First-principles data

[HSE06 ΔSCF on r2SCAN+rVV10 geometries] clean anatase TiO2(101) surface, surface Ti atom (bonded to 5 O and H; 0.8 Å below the adsorbate-free surface's top heavy atom) beside intact adsorbed SiHMe3, adsorbed at a surface density of 0.86 × 10¹⁴ per cm² (remark: its lab check passed, but had no case like this; less sure for a transition metal in a compound): binding energy offset of the titanium 2p3/2 photoemission peak from the substrate's own peak = -0.17 eV
[RPBE] a 5-atom Au cluster on bare RuAl(110), lowest form found, unreacted with the surface (remark: the same calculation in r2SCAN+rVV10 missed its lab check): energy per atom to break the cluster up completely into isolated adatoms on the surface = 0.07 eV, excess energy per atom relative to the bulk metal = -0.29 eV, Eb = (E_slab + n E_atom − E_cluster/slab)/n = 2.75 eV, fragmentation energy, N → 3 + 2 atoms, both fragments adsorbed = 0.08 eV
[RPBE on rescaled r2SCAN geometries] Al2Sc [Fd-3m], free-standing (100) nanofilm (thickness 0.5 nm), 5 atomic planes, top and bottom surfaces terminated by aluminum (remark: this method missed its lab check on elements' work functions): Φ = 4.22 eV
[HSE06-D3(BJ)//r2SCAN+rVV10] hydroxylated β-Ga2O3(010) slab with a terminal OH density of 5.8 nm⁻² and a bridging OH density of 5.8 nm⁻², etch step *Ga + *OH + HI(g) → *Ga-I + H2O(g) (HI turning OH into H2O), in-plane cell area of 1.37 nm² (remark: not checked against measurements; a better way to the gas may need less): desorption energy E_des of the volatile product = 1.25 eV
[r2SCAN+rVV10] hydroxylated MgO(111), with 13.1 bridging OH per nm², band of the Si-O stretch of O bonded to three Mg and Si (mixed with the symmetric Mg-O stretch of O bonded to three Mg and Si; one mode per cell) at the reacting site after the step O-H* + SiMe3(NMe2) → O-SiMe3* + HNMe2, 0.9 nm² cell (remark: such values missed their lab check in r2SCAN+rVV10; the product may have lower forms): ω_harm = 972 cm-1, harmonic frequency with H replaced by D = 945 cm-1
[RPBE//r2SCAN+rVV10] a-SiO2 at a surface coverage of 4.1 OH/nm², reaction (O)2Ta(NMe2)3* + H2O → (O)2Ta(NMe2)2(OH)* + HNMe2 (co-reactant's ligand exchange; following O-H* + Ta(NMe2)5 → O-Ta(NMe2)4* + HNMe2 and then O-H* + O-Ta(NMe2)4* → (O)2Ta(NMe2)3* + HNMe2; the grafted Ta is bonded to two O of the surface), simulation cell of area 1.45 nm² (remark: r2SCAN+rVV10 missed its lab check on barriers; a higher saddle may lie on the way; one patch of a glass that a learned potential made): energy barrier relative to the adsorbed reactants = 0.67 eV, barrier height measured from the separated reactants = 0.40 eV, reverse barrier height measured from the adsorbed product state = 1.11 eV, overall barrier for reaction and desorption, taken as the largest uphill energy difference from any earlier to any later state = 0.67 eV
[LDA on PBEsol geometries] Cu [Fm-3m], I randomly substituted for Cu, 2.9 defects per 100 lattice sites: density of states at the Fermi level = 0.29 states/(eV atom)
[RPBE//rev-vdW-DF2] H2* + Cl* → HCl* + H* step on Al/Sc-terminated Al3Sc(111) bearing a Cl precoverage of 8.6 atoms per nm², A = 1.16 nm² (remark: not checked against measurements): surface reaction energy ΔE, each adsorbate in its own cell = 0.56 eV
[HSE06 hybrid DFT] C-type Y2O3, zirconium on the yttrium site, charge 0, spin 1/2, on the Y site with 6 O at a mean 2.28 Å, about C3 symmetry, nucleus: O with 1 Zr at 2.25 Å and 3 Y at 2.29 to 2.33 Å, 2.25 Å from the atom with the most spin, mean of 3 alike: ¹⁷O hyperfine coupling (Axx + Ayy + Azz)/3 = -2.83 MHz, ¹⁷O anisotropic hfi parameter (A∥ − a)/2 = -1.43 MHz, ¹⁷O quadrupole coupling constant = -1.06 MHz, EFG asymmetry (Vxx − Vyy)/Vzz = 0.57, integrated spin magnetization in the atom's Voronoi volume = 0.016 electrons, atomic p spin population ρp (PAW sphere) = 0.004 electrons
[r2SCAN-D4/SMD//B3LYP-D4 with 12 explicit outer waters] the aqueous equilibrium [Mn(H2O)6]³⁺ + C3H2O4²⁻ ⇌ [Mn(C3H2O4)(H2O)4]⁺ + 2 H2O, ligand, in any protonation state: malonate (remark: the same calculation in ωB97M-V/SMD missed its lab check; the method's mean absolute error on like measurements is 2.9 log units; a structure keeps a stray imaginary mode): binding constant expressed as log10 K at 25 °C = 14.4
[harmonic transition-state theory on RPBE//rev-vdW-DF2] SiCl4* → SiCl3* + Cl* on NbSi2(10-12), Si-terminated, 3.3 N(CH3)2 nm⁻² precoverage, A = 1.53 nm² (remark: the search may have missed a lower arrangement of the layer; may be too fast, as any rise to the separated fragments isn't counted): common logarithm of the reaction probability per surface collision from the gas phase at 300 °C, layer blocking not included = -22.3
[r2SCAN molecular dynamics] initially clean GaAs(110) with 1.5 Cl atoms added per nm², recoil ejection of GaCl from the surface, single trajectory, recoil energy 5.022 eV, whole GaCl group kicked along the outward surface normal, 3 Ga–As bonds to the surface, group's Ga atom 1.79 Å below the topmost atom, 1.35 nm² cell, 0 K: mag. moment on the GaCl (atomic spheres, 17.08 fs) = 0.00 Bohr magnetons, mag. moment on the GaCl (atomic spheres, 36.2 fs) = 0.00 Bohr magnetons, mag. moment on the GaCl (atomic spheres, 57.67 fs) = 0.00 Bohr magnetons, mag. moment on the GaCl (atomic spheres, 87.1 fs) = 0.00 Bohr magnetons, mag. moment on the GaCl (atomic spheres, 122.82 fs) = 0.00 Bohr magnetons, mag. moment on the GaCl (atomic spheres, 185.34 fs) = 0.00 Bohr magnetons